Simulation summary

Crystal  Symmetry  Case  Method  Calculated min. direct gap [eV]
tetragonal Na2CsSbSe4  I-42m  -  DD-r2SCANH  3.451
tetragonal NbAlSr2O6  P4/mmm  uniaxial [001] strain of -1%  DFT-r2SCAN  1.396
monoclinic Al3Ga3Sb2PAs3  Cm  -  DFT-PBEsol  1.009
orthorhombic Mg5S3Se2  Immm  -  GW (G0W0@PBE)  3.201
monoclinic C3H9ClSi  P21/m  at 4 gigapascals  rVV10  5.996
InCuTiCl6  P312  +0.75% biaxial strain in the (0001) plane  DFT-HSE06  1.575
rhombohedral Al7PAs2Sb4  R3m  lattice fixed to that of Ga7PAs2Sb4  DFT-PBEsol  0.350
orthorhombic AlAuSTe  I212121  -  DFT (LDA)  0.188